| compound | space group | case | method | remark | result |
|---|---|---|---|---|---|
| monoclinic ZrO₂ | P2₁/c, No. 14 | Hg_Zr center, total magnetization (μB): 1 for q = -1, 0 for q = -2 | DD-r2SCAN | one charge is never the lowest (negative U); such values missed their lab check | spectral width of the emission at T = 0 K (e⁻ capture, initial q = -1) 0.49 eV |
| diamond-cubic Ge | Fd-3m | Sb on Ge's site next to a vacancy of Ge, net spin 2 μB at charge -1 and 1 μB at charge -2 | HSE | the spin is unsure; the carrier moves to other atoms on the way, and a lower barrier may exist; depends on the cell's size; such barriers missed their lab check, and real ones can be far lower | Marcus barrier for conduction-band electron capture by the -1 charge state 0.55 eV |
| La₂Au | Pnma, No. 62 | r2SCAN-optimized geometry with lattice parameters b < a < c | HSE | - | ballistic conductance per unit area across the (111) plane 0.394 ×10¹⁵ S/m² |
| Al₀.₇₅Sc₀.₂₅N (wurtzite), Zr content 18.8% of cation sites, compensating cation vacancies 6.25% of cation sites | - | stress-free, Al₂₄Sc₁₂Zr₉N₄₈ SQS supercell, one configuration, monodomain | HSE | not checked against measurements | e33 piezoelectric coefficient 3.63 C/m²; e31 piezoelectric coefficient -0.75 C/m²; e15 piezoelectric coefficient -0.07 C/m²; effective piezoelectric stress coefficient e31,f of a clamped film -3.57 C/m² |
| NiPdGe | P4/nmm, No. 129 | after r2SCAN structural relaxation | r2SCAN + Boltzmann transport with a constant mean free path | this method missed its lab check; the mean Hall coefficient's sign depends on the scattering that is assumed | ordinary low-field Hall coefficient RH for B ∥ a at 295 K (negative for electrons) -7.47 ×10⁻¹⁰ m³/C; initial slope dρ_H/dB of the ordinary Hall resistivity at 295 K for B ∥ c (negative if electron-like) -2.94 ×10⁻¹⁰ m³/C; ordinary Hall coefficient R0 in the weak-field limit at 295 K, averaged over directions (negative for electron-like carriers) -5.96 ×10⁻¹⁰ m³/C |
| N/Mo(111) (bcc) with one N adatom per cell | - | surface cell area 155 Å² | r²SCAN | not checked against measurements | k∥-conserving fraction of electron reflection 0.75; electron band-switching probability on reflection 0.46 |
| wurtzite GaN | - | As_N-v_Ga associate, total magnetization (μB): 1 for q = 0, 0 for q = -1 | HISS | the same atoms are lower as another defect; it has rearranged away from the named sites; one vibration describes it poorly; one charge is never the lowest (negative U); such values missed their lab check | Huang–Rhys S of the final charge state 0 after a vertical transition at the geometry of charge state -1 51; effective phonon energy at charge 0, 0/-1 configuration coordinate 29 meV; Huang–Rhys S of the final charge state -1 after a vertical transition at the geometry of charge state 0 58; effective phonon energy at charge -1, 0/-1 configuration coordinate 22 meV; 0 K emission peak width (FWHM) for capture of a VBM hole by the -1 charge state 0.30 eV |
| the gas-phase dissociation GaClBr⁺ → GaCl + Br⁺ | - | - | ωB97M-V//ωB97X-D3(BJ) | not checked against measurements | dissociation energy D_0 5.10 eV |
| Ti(SH)₂⁺ + SH dissociation channel of isolated Ti(SH)₃⁺ | - | - | ωB97M-V//ωB97X-D3(BJ) | not checked against measurements; unsure, as CCSD(T) disagrees | dissociation energy D_0 2.83 eV |
| diamond cubic Si | Fd-3m | Au on Si's site next to interstitial F, charge +1, spin 1/2, about Cs symmetry, nucleus: Si with 4 Si at 2.34 to 2.36 Å, 5.79 Å from the atom with the most spin | r2SCAN on HSE06 geometries | the isotropic part lacks core polarization | Si-29 contact hyperfine constant -13.9 MHz; A_dip(²⁹Si) (A∥ = A_iso + 2A_dip) -2.02 MHz |
| InGaZnO₄ in a low-density amorphous state at 5.53 g/cm³ | - | In atom (bonded to 5 O; 3.87 Å from the defect) at an O vacancy holding one H (charge +1; as H on metal; the missing O was bonded to 2 In and 1 Ga; nearest metals In at 2.0 Å, In at 2.2 Å, Ga at 2.9 Å, Ga at 3.1 Å and Zn at 3.2 Å) | HSE06 on r2SCAN geometries | such values missed their lab check, which had only other elements; a learned potential made the glass | ¹¹⁵In nuclear quadrupole coupling constant (C_Q) -244 MHz |
| OH-terminated α-Al₂O₃(0001) with 15.3 bridging OH nm⁻² | - | band of the bend of OH bonded to two Al (the higher in wavenumber of 2 such; 2 modes per cell) at the reacting site after the step O-H* + HfCl4 → O-HfCl3* + HCl, slab model with a cell area of 1.4 nm² | rev-vdW-DF2 | not checked against measurements; the product may have lower forms | integrated IR absorption intensity per cell, polarised along the surface normal 37 km/mol |
| dried amorphous SiO2, with strained, exposed Si and 1.4 free OH per nm² | - | surface O atom (bonded to H and Si, and to Hf of the adsorbate; 0.3 Å below the adsorbate-free surface's top heavy atom) beside intact adsorbed HfBr4, coverage 0.69 per nm² | PBEsol ΔSCF on r2SCAN+rVV10 geometries | its lab check passed, but had no case like this; one small patch, and a learned potential made the glass; the surface is metastable, as it has a lower form; at best metastable, as a reacted form is lower | O 1s core-level binding energy (CLBE, from the surface's pre-adsorption vacuum level, aligned to one measured peak) 539.46 eV; ΔEB(O 1s) relative to the substrate line 1.28 eV |
| reaction CH3CH2CH2CH3* → CH3CH2CH2CH2* + H* on Si-terminated ZrSi2(021) (axes c < a < b) | - | - | rev-vdW-DF2 | the barrier may be too low, as DFT didn't follow the whole path | C-H separation at the saddle point for the dissociating bond 1.76 angstrom; magnitude of the imaginary vibrational wavenumber at the saddle point, slab kept rigid 236 cm-1; net Bader charge of the adsorbate at the transition state -0.82 e; zero-point energy correction to the forward activation energy -0.16 eV |
| Mo-doped polar orthorhombic (Pca2_1) ZrO₂ with Mo on 12.5% of the cation sites and compensating vacancies on 6.25% of the cation sites | - | zero external stress, one Zr₂₆Mo₄O₆₄ SQS supercell, one domain, index 1 for the long axis and 3 for the polar axis, pointing along P relative to fluorite | LDA | not checked against measurements; uncertain, as one strain is very soft; functionals disagree widely | piezoelectric charge coefficient (d33) -1.8 pm/V |
| bare NiAl (110) substrate | - | O atom (bonded to C and Si, and to Al of the surface) of intact adsorbed SiMe3(OMe), surface coverage 1.08 nm⁻² | r2SCAN on r2SCAN+rVV10 geometries | the hole is probably overscreened in this small cell | Bader charge of O with the core hole (hole charge included) -0.88 e; ΔN_Bader of the adsorbate (core-hole state minus ground state, overestimates charge transfer) 0.30 |
| an intermediate of the gas-phase ligand exchange Rh(CH2CHCHCH2)Cp + AlH3 → RhH(CH2CHCHCH2) + AlH2Cp | - | singlet, with both the old and the new bonds | ωB97X-D3(BJ) | - | length of the Rh–C bond that is cleaved in the reaction 2.49 angstrom; rhodium-carbon bond order from Mayer analysis for the bond that the reaction breaks 0.50; length of the Al–H bond that is cleaved in the reaction 1.79 angstrom; aluminum-hydrogen bond order from Mayer analysis for the bond that the reaction breaks 0.51; r(Rh–H) for the bond made in the reaction 1.71 angstrom; Mayer bond order of the Rh–H bond formed in the reaction 0.43 |
| monoclinic HfO₂ | P2₁/c, No. 14 | Auᵢ center, charge 0, spin 1/2, about C1 symmetry, nucleus: O with 3 Hf at 2.12 to 2.23 Å and 1 Au at 2.26 Å, 2.26 Å from the atom with the most spin | r2SCAN on HSE06 geometries | this charge is never the stable one; in a test radical the isotropic part was over 25% off the all-electron value | isotropic ¹⁷O hyperfine constant A_iso -58.2 MHz; oxygen-17 anisotropic hyperfine constant b, defined by A∥ = a + 2b -31.8 MHz |
| La,Sc-codoped polar orthorhombic (Pca2_1) HfO₂ with La on 6.25% and Sc on 6.25% of the cation sites and compensating vacancies on 3.12% of the O sites | - | stress-free cell, one SQS of composition Hf₂₈La₂Sc₂O₆₂, uniform +P to -P reversal, polar ↔ spacer layers | r2SCAN+rVV10 | not checked against measurements | switching barrier Eb 63.0 meV per formula unit; ΔE between final and initial polarization states, E_final − E_initial, with dopants kept on their original sites 22.9 meV per formula unit; c-axis spontaneous polarization, half the polarization change on switching 44.1 μC/cm2 |
| aqueous complexation of [Pb(H₂O)₆]²⁺ by C₃H₄N₂ yielding [Pb(C₃H₄N₂)(H₂O)₄]²⁺ + 2 H₂O | - | ligand, in any protonation state: pyrazole | ωB97M-V/SMD//B3LYP-D4 with no outer waters | this method missed its lab check; the method's mean absolute error on like measurements is 8.1 log units | log stability constant (log₁₀ K) at 25 °C 0.0; standard free energy of reaction (ΔG°_r, 25 °C) 0.2 kJ/mol |
| lone Ca atom on a substrate-free pristine hexagonal bilayer SiO₂ membrane | - | - | HSE06+rVV10 on r2SCAN+rVV10 geometries | the same calculation in r2SCAN+rVV10 missed its lab check | E_bind at the most favourable binding site, free-atom reference, positive when bound 0.01 eV; energy of the transition state for crossing the sheet, with the free atom as zero 1.56 eV |
| the gas-phase reaction NiHI → Ni + HI | - | - | PBE0-D3(BJ) | not checked against measurements; the saddle lies below the separated products | HTS − H_reactants at 298 K, single step 145.3 kJ/mol; Δ‡S (one step, 298 K, 1 bar) -8 J/(mol K) |
| IrOCl₄ → IrOCl₃ + Cl (gas phase) | - | - | r2SCAN-D4//ωB97X-D3(BJ) | not checked against measurements | bond dissociation energy at 0 K 1.76 eV |
| the gas-phase dissociative electron attachment e⁻ + CuMe2 → CuMe + CH3⁻ | - | - | r2SCAN-D4//ωB97X-D3(BJ) | not checked against measurements; the double hybrid and the other functionals disagree | reaction threshold energy from thermochemistry at 0 K 1.54 eV |
| Cl at the (10-11)[1-210] symmetric tilt grain boundary in hcp Ru | - | one solute atom per 0.66 nm² | r²SCAN | only its sign was checked against measurements | Rice-Wang ΔW_sep per solute, most favorable free-surface site on either side of the fracture (< 0 embrittling) -5.86 eV; change in ideal work of separation per area, solute in its most stable free-surface site on either side -1.43 J/m^2 |
| non-crystalline Hf₂Si₂O₅N₂ | - | reaction Si-O + HF → Si-F + H-O of one molecule with one Si-O bond, at one 1.64 Å bond picked for a low transition state and for a low product, with the attacked Si bonded to 3 O and 1 N, and the leaving O to 1 Si and 2 Hf at angles of 90° and 138° to the bond | r2SCAN+rVV10 | this method missed its lab check on reaction energies; a learned potential made the glass; other bonds change too; the search is unsure in glasses with a metal; the attacked bond doesn't fully break | Gibbs energy of reaction ΔrG (25 °C, all partial pressures 1 bar) -0.53 eV; Gibbs energy of reaction ΔrG (400 °C, all partial pressures 1 bar) 0.02 eV; Gibbs energy of reaction ΔrG (900 °C, all partial pressures 1 bar) 0.72 eV |
| reactant adduct in the vapor-phase ligand-exchange step SnCl₂ + AlH₃ → SnHCl + AlH₂Cl | - | calculated as a singlet | r2SCAN-D4//ωB97X-D3(BJ) | not checked against measurements | H(298 K) − ΣH(free reactants, 298 K) -31.5 kJ/mol |
| dissociation of adsorbed CH₃CH(CH₂)OH into adsorbed CH₃C(CH₂)OH and H on Rh(111) | - | - | harmonic transition-state theory on rev-vdW-DF2 | this method missed its lab check on barriers | log10 of the rate constant of the forward reaction in s⁻¹ at 200 °C 9.6; log10 of the rate constant of the forward reaction in s⁻¹ at 300 °C 10.2; log10 of the rate constant of the forward reaction in s⁻¹ at 400 °C 10.7; log₁₀(k_−1/s⁻¹), reverse step, per site with θ = 1 for each reacting adsorbate, T = 300 °C 6.2 |
| gaseous Rh(NMe2)3 | - | name: tris(dimethylamido)rhodium | binary-encounter-Bethe (BEB) theory on Hartree-Fock orbitals with an ωB97M-V threshold | not checked against measurements; Hartree-Fock's electronic state may differ from DFT's | electron collisional ionisation rate coefficient in a Maxwellian plasma with kT_e = 2 eV 1.3e-15 m³/s; electron collisional ionisation rate coefficient in a Maxwellian plasma with kT_e = 3 eV 7.6e-15 m³/s; electron collisional ionisation rate coefficient in a Maxwellian plasma with kT_e = 5 eV 4.1e-14 m³/s; electron collisional ionisation rate coefficient in a Maxwellian plasma with kT_e = 10 eV 2e-13 m³/s |
| aqueous reaction Si(NH₂)₃-NHSiH₃ + NH₂O⁻ (Si–N scission, SiN_x cluster model) | - | 3 additional explicit H₂O, etchant at 1 mol L⁻¹, associative reaction path | PBE0-D3(BJ)/SMD//B3LYP-D4 | this method missed its lab check; in ωB97M-V/SMD it lies below a neighboring minimum, so is no barrier from that side | ΔG‡ for Si-N bond cleavage via TS3 measured from the separated reactants at 25 °C 58.2 kJ/mol |
| pristine NiSi(010) in the Pnma setting with b as the smallest lattice parameter | - | Si atom (in SiH2; bonded to 2 H, and to 2 Ni of the surface; one of 2 alike) of reacted Si2H6 (split into H4Si2 (on Ni) and 2 × H (on Si)), surface coverage 0.89 nm⁻² | r2SCAN ΔSCF on r2SCAN+rVV10 geometries | its lab check passed, but had no case like this; the thin slab distorts; the surface is metastable, as it has a lower form; other products may be lower | Si 2p3/2 core-level binding energy (CLBE, Fermi-level reference, aligned to one measured peak) 99.16 eV; ΔEB(Si 2p3/2) relative to the substrate line -0.41 eV; ΔBE_initial(Si 2p3/2) vs. substrate peak -0.66 eV; final-state term of ΔEB(Si 2p3/2) relative to the substrate peak 0.25 eV |
| isolated Pd atom on a suspended pristine 1T-ZrS₂ monolayer | - | - | rev-vdW-DF2 on r2SCAN+rVV10 geometries | the same calculation in r2SCAN+rVV10 missed its lab check | E_bind at the most favourable binding site, free-atom reference, positive when bound 3.68 eV |